Computed values

Within PBE0-D3(BJ), the gas-phase reaction Si(NHEt)(NMe2)3 → Si(NH2)(NMe2)3 + C2H4 (remark: not checked against measurements) is found to have a single-step enthalpy barrier at 298 K of 282.4 kJ/mol and a ΔS‡ (298 K, 1 bar), one step of 0 J/(mol K). Within rev-vdW-DF2//r2SCAN+rVV10, the reaction OH* + CF3COOH → O2CCF3* + H2O (surface group's replacement) on amorphous SiO2 with 4.1 OH per nm² (1.45 nm² cell) (remark: not checked against measurements; one patch of a glass that a learned potential made) is found to have an adsorption energy of the reactant before it reacts (negative values mean binding) of -0.92 eV, a reaction energy from separated reactants to separated products of 0.10 eV, an overall reaction energy at the best site found, separated reactants to separated products of -0.05 eV, a reaction energy from separated reactants to adsorbed products, before desorption of -0.42 eV and an energy required to desorb the gaseous product of 0.51 eV. Within r2SCAN+rVV10, one Xe atom in carbon-doped oxide (SiCOH) with one CH3 per Si (amorphous Si22C22O33H66 model) (min.-energy site, 1 cell, d(center–nearest atom) = 2.68 Å in pristine glass, min. contact d(Xe···H) = 3.07 Å) (remark: not checked against measurements; the glass is a bond-switching model) is found to have a gas insertion energy E_ins (w.r.t. the free gas, negative for binding) of -0.28 eV and a zero-point correction to the dissolution energy of 0.01 eV. Ag on W's site in WSi2 (space group I4/mmm) was studied in r²SCAN (remark: not checked against measurements; may not be converged with the cell's size), where its Ag impurity formation energy, referenced to bulk Ag and bulk W equals 4.24 eV.